Within HSE06 at r²SCAN's lattice, substitutional C on the Al site neighboring substitutional Cl on the O site in α-aluminum oxide [R3̄c, No. 167] (C1-symmetric defect with net charge +2) is found to have a mean separation of the defect's carbon atom from 3 neighbouring oxygen atoms of 1.287 Å.
Substitutional C on the Si site neighboring substitutional Sn on the Si site in alpha-quartz silica [P3₂21, No. 154] (C1-symmetric defect with net charge +1) was studied in HSE06 at r²SCAN's lattice, where its mean separation of the defect's carbon atom from 3 neighbouring oxygen atoms equals 1.274 Å.